- barium molybdenum oxide (BaMoO3) in P4/mmm: r2SCAN+U total magnetic moment per atom 0.00 μ_B/atom
- boron monosulfide in R-3m: DFT-PBE total magnetic moment per atom 0.00 μ_B/atom